DFT results

[crystal optics for second-harmonic generation (r2SCAN's bands, shifted to HSE06's gap)] NaThTeF3 in P3m1, wavelength: 1064: walk-off angle along the optimal phase-matching direction at 1064 nm = 10.4 °, double refraction for 1064 nm light = 0.323, shortest phase-matched second-harmonic wavelength = 419 nm
[crystal optics for second-harmonic generation (r2SCAN's bands, shifted to HSE06's gap)] RbCaRhH6 in R3m, wavelength: 1064: walk-off angle along the optimal phase-matching direction at 1064 nm = 5.0 °, double refraction for 1064 nm light = 0.147, shortest phase-matched second-harmonic wavelength = 297 nm